First-principles data

B3LYP-D4/C-PCM gives the third transition state in the aqueous cleavage of the Si-Si bond of SiH2(SiH3)-SiH3 (a cluster model of silicon) by OH⁻ (6 further explicit waters, etchant at 1 mol/L, associative path; at this point: H transfer) a Si–Si(leaving group) distance of 4.092 Å and a magnitude of the unstable-mode frequency of 934 cm-1.